Simulation summary

LaMn3Cr4O12 (C2/c, monoclinic) by r²SCAN+U -> D_calc 5.24 g/cm³, energy relative to competing phases 172 meV per atom
SnMoO4 (P2/c, monoclinic), spin polarization neglected by DFT (r2SCAN) -> D_calc 4.97 g/cm³, atomisation energy per atom 5.22 eV atom⁻¹
Sc2MnCo (I4/mmm) by DFT (PBE) -> D_calc 5.16 g/cm³, energy relative to competing phases 172 meV per atom, atomisation energy per atom 4.36 eV atom⁻¹, density of states at the Fermi energy 0.95 per eV per atom
Y7Pt3 (P63mc) by DFT (r2SCAN) -> D_calc 7.44 g/cm³, energy relative to competing phases 15 meV per atom, atomisation energy per atom 5.47 eV atom⁻¹, density of states at the Fermi energy 1.13 per eV per atom
TeSe2 (P-3m1, trigonal) by r²SCAN+rVV10 -> D_calc 5.76 g/cm³, atomisation energy per atom 2.64 eV atom⁻¹
KNiVSe3 (Cmcm, orthorhombic) by DFT (r2SCAN) -> D_calc 4.79 g/cm³, energy relative to competing phases 30 meV per atom, atomisation energy per atom 3.86 eV atom⁻¹, density of states at the Fermi energy 0.25 per eV per atom
PBr4 (Cm, monoclinic) by r²SCAN+D4 -> D_calc 3.34 g/cm³
Cs2Ag2F11 (Cm, monoclinic) by DFT (r2SCAN) -> D_calc 3.89 g/cm³, energy relative to competing phases 53 meV per atom, atomisation energy per atom 2.67 eV atom⁻¹
Cr2UO6 (P-31m, trigonal) by r²SCAN+U -> D_calc 7.25 g/cm³, energy relative to competing phases -19 meV per atom; vs experiment: Cr2UO6 (phase not stated): density 7.31 g/cm³ (calculated from X-ray cell, powder X-ray diffraction)
CsCrBr3 (Cmcm, orthorhombic) by r²SCAN+rVV10 -> D_calc 4.53 g/cm³, energy relative to competing phases 12 meV per atom, atomisation energy per atom 3.25 eV atom⁻¹
Y2Fe15Ga2 (R-3m) by DFT (r2SCAN) -> D_calc 7.20 g/cm³, energy relative to competing phases 138 meV per atom, atomisation energy per atom 4.44 eV atom⁻¹, density of states at the Fermi energy 0.60 per eV per atom
NaCuMnS2 (P3m1, trigonal) by DFT (r2SCAN) -> D_calc 3.74 g/cm³, energy relative to competing phases 10 meV per atom, atomisation energy per atom 3.78 eV atom⁻¹
CuCN (P63mc) by DFT (r2SCAN) -> D_calc 4.00 g/cm³, atomisation energy per atom 5.04 eV atom⁻¹; vs experiment: CuCN (monoclinic): density 2.92 g/cm³
NaLi3Rh2Bi2 (P-4m2, tetragonal) by DFT (r2SCAN) -> D_calc 7.99 g/cm³, energy relative to competing phases 161 meV per atom, atomisation energy per atom 2.95 eV atom⁻¹, density of states at the Fermi energy 0.51 per eV per atom
HfZr5Pt3 (Fmmm) by DFT (r2SCAN) -> D_calc 11.14 g/cm³, energy relative to competing phases 8 meV per atom, atomisation energy per atom 6.58 eV atom⁻¹, density of states at the Fermi energy 0.95 per eV per atom
YOs2Si2 (I4/mmm, tetragonal) by DFT (PBE) -> D_calc 10.35 g/cm³, energy relative to competing phases -77 meV per atom, atomisation energy per atom 6.74 eV atom⁻¹, density of states at the Fermi energy 0.56 per eV per atom
TaCo8 (I4/mmm, tetragonal) by DFT (r2SCAN) -> D_calc 10.57 g/cm³, energy relative to competing phases 84 meV per atom, atomisation energy per atom 5.05 eV atom⁻¹, density of states at the Fermi energy 0.94 per eV per atom
TlTaCl6 (R-3, rhombohedral) by DFT (PBE) -> D_calc 3.72 g/cm³, energy relative to competing phases 12 meV per atom, atomisation energy per atom 3.69 eV atom⁻¹
CsZnAsO4 (Pna21, orthorhombic) by r²SCAN+rVV10 -> D_calc 4.51 g/cm³, energy relative to competing phases 10 meV per atom, atomisation energy per atom 4.19 eV atom⁻¹
Na3Mn3Ge2Te8 (R-3m) by DFT (r2SCAN) -> D_calc 4.98 g/cm³, energy relative to competing phases 25 meV per atom, atomisation energy per atom 3.00 eV atom⁻¹, density of states at the Fermi energy 0.10 per eV per atom
PbCuO2 (Pmma, orthorhombic) by DFT (r2SCAN) -> D_calc 8.21 g/cm³, atomisation energy per atom 3.97 eV atom⁻¹
MnS (P4/nmm, tetragonal) by DFT (PBE) -> D_calc 3.10 g/cm³, energy relative to competing phases -83 meV per atom, atomisation energy per atom 4.13 eV atom⁻¹; vs experiment: MnS (Fm-3m): density 4 g/cm³, cohesive energy 773.7 kJ/mol, or 4.009 eV per atom (enthalpy of atomisation at 298 K)
Li2CaGeO4 (I-42m) by DFT (r2SCAN) -> D_calc 3.66 g/cm³, atomisation energy per atom 5.01 eV atom⁻¹
BaSrZrSnO6 (F-43m, cubic) by DFT (r2SCAN) -> D_calc 6.24 g/cm³, energy relative to competing phases 20 meV per atom, atomisation energy per atom 6.02 eV atom⁻¹